Within r²SCAN, an In atom (bonded to 5 O; 3.94 Å from the defect) at interstitial H (charge -1; as H on metal; nearest metals In at 1.8 Å, In at 2.8 Å, Ga at 3.0 Å, Zn at 3.2 Å and In at 3.3 Å) in amorphous InGaZnO4 of low density (5.24 g/cm³) (remark: such values missed their lab check, which had only other elements; a learned potential made the glass; usually not the lowest form at this charge; includes a lasting rearrangement of the glass) is found to have a ¹¹⁵In quadrupolar coupling constant C_Q of -257 MHz and a ηQ of 0.04.

An In atom (neighbours O at 2.11, 2.13, 2.27, 2.30 and 2.34 Å; H at 1.85 Å; nearest metal Zn at 3.05 Å; 1.85 Å from the defect) at an O vacancy holding one H (charge -1; as H on metal; the missing O was bonded to 4 In; nearest metals In at 1.9 Å, In at 2.0 Å, In at 2.3 Å, In at 2.3 Å and Ga at 3.5 Å) in amorphous oxide with a metal composition of In:Ga:Zn = 3:1:2 was studied in HSE06 on r²SCAN geometries (remark: such values missed their lab check, which had only other elements; a learned potential made the glass; metals trap two of the electrons, and in HSE06 such forms are almost never as stable as charge +1), where its ¹¹⁵In quadrupolar coupling constant C_Q equals 272 MHz and its ηQ equals 0.66.

An In atom (bonded to 6 O at 2.07 to 2.31 Å) in amorphous In-Ga-Zn oxide (In:Ga:Zn = 2:2:1) (defect-free, quenched sample 5) was studied in r²SCAN with semicore states (remark: such values missed their lab check, which had only other elements; a learned potential made the glass), where its ¹¹⁵In quadrupolar coupling constant C_Q equals -209 MHz.

An In atom (bonded to 5 O; 3.22 Å from the defect) at interstitial H (charge -1; as a hydroxyl; nearest metals In at 2.6 Å, In at 2.7 Å, In at 3.0 Å, Zn at 3.0 Å and In at 3.2 Å) in amorphous In-Ga-Zn oxide (In:Ga:Zn = 4:2:3) was studied in r²SCAN (remark: such values missed their lab check, which had only other elements; a learned potential made the glass; metals trap two of the electrons, and in HSE06 such forms are almost never as stable as charge +1), where its ¹¹⁵In quadrupolar coupling constant C_Q equals -169 MHz and its ηQ equals 0.69.

An In atom (bonded to 5 O; 3.96 Å from the defect) at an O vacancy (charge +2; the missing O was bonded to 4 In; nearest metals In at 2.1 Å, In at 2.4 Å, In at 2.6 Å, In at 2.6 Å and Zn at 3.4 Å) in amorphous oxide with a metal composition of In:Ga:Zn = 10:1:1 was studied in LAK on r²SCAN geometries (remark: such values missed their lab check, which had only other elements; a learned potential made the glass), where its ¹¹⁵In quadrupolar coupling constant C_Q equals 386 MHz.

An In atom (bonded to 5 O; 3.97 Å from the defect) at an O vacancy holding two H (charge +2; as one H on metal and a hydroxyl; the missing O was bonded to 2 Ga and 1 Zn; nearest metals Ga at 1.8 Å, Ga at 1.9 Å, Zn at 2.1 Å, Ga at 2.5 Å and Ga at 3.7 Å) in amorphous oxide with a metal composition of In:Ga:Zn = 2:1:1 was studied in r²SCAN (remark: such values missed their lab check, which had only other elements; a learned potential made the glass), where its ¹¹⁵In quadrupolar coupling constant C_Q equals 238 MHz and its ηQ equals 0.43.